Calculated properties

| Formula | Space group | Theory | Remark | Total magnetic moment per atom [μB/atom] |
|---|---|---|---|---|
| Cu3Nb2Sb4 | P6_3/mmc | DFT (r2SCAN) | - | 0.00 |
| Sc2GeTe4 | Imma | r²SCAN+rVV10 | - | 0.00 |
| MgCd7Be8O16 | I-4 | r²SCANh | - | 0.00 |
| Sr2MnSbO6 | I4/m | hybrid DFT (HSE06) | - | 0.40 |
| WBa12Na15As16 | P1 | r²SCAN+rVV10 | - | 0.00 |
| Al3Cu2Sr | P6/mmm | r²SCAN+rVV10 | - | 0.00 |
| PrB2O4Cl | P-1 | hybrid DFT (HSE06) | 4f moments left out | 0.00 |
| HgAgS | P2_1/c | DFT (r2SCAN) | - | 0.00 |